Simulation summary

MnTlNa₂F₈ (C2/m)
functional: r2SCAN+U
Mn–F nearest-neighbor distance: 1.82 Å
Tl–F nearest-neighbor distance: 2.07 Å
Na–F nearest-neighbor distance: 2.25 Å

C₂₃H₂₉O₄P (P1)
functional: r2SCAN+rVV10
C–H nearest-neighbor distance: 1.08 Å
C–O nearest-neighbor distance: 1.21 Å
dNN(C–C): 1.39 Å
P–O nearest-neighbor distance: 1.48 Å